DFT results

Crystal  Symmetry  System  Method  Remark  Result
intermetallic Mn$_2$Co$_3$Ni$_3$  Pmm2  applied [100]–[001] shear of +4.5%  PET-OMat-S (machine-learned potential)  -  strain energy 9.136 meV atom⁻¹; shear stress 5.833 GPa
m-HfO$_2$  -  (010) plane strained biaxially by +0.5%  PBEsol  -  strain energy 0.385 meV atom⁻¹; average in-plane stress (tensile positive) 1.377 GPa
B2 TiCo  Pm-3m  uniaxial [111] strain of -2.25%  MEAM (force field)  -  strain energy 6.329 meV atom⁻¹; uniaxial stress (tension positive) -7.350 GPa
Sc3AlN4  R-3m  -0.75% biaxial strain in the (10-10) plane  PBE  -  strain energy 1.809 meV atom⁻¹; average in-plane stress (tensile positive) -3.608 GPa
InGaAsBi  Pmm2  (100) plane strained biaxially by +1.2%  PET-MAD-S 1.6 (machine-learned potential)  -  strain energy 2.062 meV atom⁻¹; average in-plane stress (tensile positive) 0.927 GPa
MnFeCo3Pd3  P4mm  +1.6% biaxial strain in the (001) plane, other dimensions held  MACE-MPA-0 (machine-learned potential)  -  strain energy 6.471 meV atom⁻¹; average in-plane stress (tensile positive) 4.676 GPa
ScGaN2  R-3m  -1% biaxial strain in the (0001) plane  PBEsol  -  strain energy 3.389 meV atom⁻¹; average in-plane stress (tensile positive) -5.383 GPa
h-BN  P6$_3$/mmc  ε$_{biax}$ = -3% in the (0001) plane, all other strains zero  LDA  -  strain energy 62.79 meV atom⁻¹; average in-plane stress (tensile positive) -40.44 GPa
corundum-type In$_2$S$_3$  -  (11-20) plane strained biaxially by -1.5%  PBEsol  -  strain energy 3.890 meV atom⁻¹; average in-plane stress (tensile positive) -1.746 GPa
In$_4$AsN$_3$  P-43m  uniaxial [001] strain of -1.5%  LDA  -  strain energy 0.800 meV atom⁻¹; uniaxial stress (tension positive) -0.990 GPa
AgP2  P21/c  -1% biaxial strain in the (001) plane  PET-MAD-S 1.6 (machine-learned potential)  -  strain energy 1.144 meV atom⁻¹; average in-plane stress (tensile positive) -0.979 GPa
WMo  Cmmm  +1.5% biaxial strain in the (010) plane  PW91  doubtful  strain energy 9.678 meV atom⁻¹
zincblende ZnS  F-43m  (001) plane strained biaxially by +1.6%  Stillinger-Weber (force field)  -  strain energy 2.571 meV atom⁻¹; average in-plane stress (tensile positive) 1.303 GPa
yttrium scandium nitride YSc$_2$N$_3$  Immm  uniaxial [100] strain of +1%  SevenNet-l3i5 (machine-learned potential)  -  strain energy 1.184 meV atom⁻¹; uniaxial stress (tension positive) 2.978 GPa
GeSi2N4  Imma  +2.4% uniaxial strain along [100], other dimensions held  GFN1-xTB (tight binding)  -  strain energy 6.880 meV atom⁻¹; uniaxial stress (tension positive) 9.491 GPa
coesite (SiO2)  C2/c  +0.75% biaxial strain in the (001) plane  BKS (force field)  -  strain energy 0.914 meV atom⁻¹; average in-plane stress (tensile positive) 1.718 GPa